DFT results

B3N2P in #119, uniaxially strained by +3% along [100] / GFN1-xTB (tight binding) / minimum optical phonon frequency ω_min at the Γ point (imaginary modes negative): 326.5 cm⁻¹
Cr5Te in Cmmm, at 8 GPa / r²SCAN / minimum optical phonon frequency ω_min at the Γ point (imaginary modes negative): 75.54 cm⁻¹
HBr phase III, 1.5 GPa / PET-MAD-S 1.6+D3(BJ) (machine-learned potential) / minimum optical phonon frequency ω_min at the Γ point (imaginary modes negative): 61.40 cm⁻¹
BiSeCl in #186 / r2SCAN+D3(BJ) / minimum optical phonon frequency ω_min at the Γ point (imaginary modes negative): 19.87 cm⁻¹